First-principles data

According to r2SCAN, hexagonal MnMgAs [P-62m, #189] has a V/N of 16.9 Å^3/atom.

At the r2SCAN+rVV10 level, monoclinic MgBaAs<sub>2</sub>S<sub>5</sub> [C2, #5] shows a V/N of 26.4 Å^3/atom.

At the r2SCAN+rVV10 level, orthorhombic CrAlTlF<sub>7</sub> [Cmcm, #63] shows a V/N of 14.0 Å^3/atom.

According to r2SCAN, orthorhombic CuCsF<sub>6</sub> [Pnnm, #58] has a V/N of 17.0 Å^3/atom.